formula & space group & system & functional & result \\
\hline
Cu2ZnSiTe2Se2 & C2 & - & DD-r2SCANH with spin-orbit coupling & offset of the lowest direct gap above the band gap computed with DD-r²SCANH 0.00 eV \\
corundum-type Mg4Ta2O9 & P-3c1 & - & r2SCANh & enthalpy of formation -3.1 eV/atom \\
GdAg8Hg15CdGa7S32 & P1 & - & hybrid DFT (HSE06) & computed bandgap energy 1.3 eV \\
Pa2GeO6 & P-1 & (001) face & DFT (r2SCAN) & specific surface energy 0.1 J/m2 \\
ScTe3 & P3m1 & - & r2SCAN+D4 & volumetric mass density 5.67 g/cc; total density of states (TDOS) at E_F 0.158 per eV per atom \\
BaMn3Co8Ge3As2 & P4/nmm & - & DFT (r2SCAN) & average volume per atom 14 A^3/atom \\
MoNi & P21/m & - & DFT (r2SCAN) & volumetric mass density 9.97 g/cc; formation energy with respect to competing phases 40 meV/atom; cohesive energy of the solid 5.12 eV/atom; total density of states (TDOS) at E_F 0.89 per eV per atom \\
Cu2MgSnSe4 & I-42m & - & the study of doping limits (r2SCAN+rVV10, against HSE06's band edges) & lowest Fermi level attainable by p-type doping, referenced to the VBM 0.12 eV; n-type doping limit below the conduction band minimum 0.36 eV \\
Co15Ni2Sn & P4/mmm & - & DFT (r2SCAN) & shear elastic modulus 97 GPa; Young's modulus 251 GPa \\
Mg2Sc2O5 & Cmcm & - & derived from the study of a defect (r2SCAN, against HSE06's band edges), and from the study of self-trapping (r2SCAN, with the carrier's self-interaction removed) & energy change on substituting a proton for a hole -1.31 eV \\
Nd2Ge2O7 & Fd-3m & - & DFT (r2SCAN) & enthalpy of formation -2.7 eV/atom \\
AgPd3O6 & Cmmm & - & DFT (r2SCAN) & average volume per atom 11 A^3/atom \\